r2SCAN predicts that orthorhombic perovskite CaCoO3 has a mass per unit volume of 4.62 g/cm^3, an energy above the convex hull of competing phases of 70 meV/atom, an atomization energy per atom of 5.01 eV per atom and a DOS at E_F of 0.20 per eV per atom.
r2SCAN gives Rb3Au3Zn4 in P-3m1 a mass per unit volume of 6.12 g/cm^3, an energy above the convex hull of competing phases of 19 meV/atom, an atomization energy per atom of 2.06 eV per atom and a DOS at E_F of 0.25 per eV per atom.